| Compound | Space group | Method | Result |
|---|---|---|---|
| Ga2TeSe2 | I4_1md, no. 109 | AMSET without the carriers' screening of phonons (r²SCAN's bands fitted to HSE06's, with spin-orbit coupling) | share of polar phonons in the pure crystal's scattering of holes at 300 K 98 %; ratio of the best axis's peak power factor with holes at 300 K by AMSET to the worst axis's at that doping 2.0; peak power factor with holes at 300 K by AMSET along the best axis 3.3 μW/(cm K²); conductivity with 10¹⁹ holes per cm³ at 300 K by AMSET 45 S/cm; mobility with 10¹⁹ holes per cm³ at 300 K by AMSET 28 cm²/(V s) |
| maslovite (BiPtTe) | - | Eliashberg theory (on r²SCAN's linear response, with PBEsol's spin-orbit correction) | product of λ and the phonons' mean square energy 59.8 meV²; logarithmic mean energy of the phonons that couple in r2SCAN, with any correction for spin-orbit coupling 9.2 meV |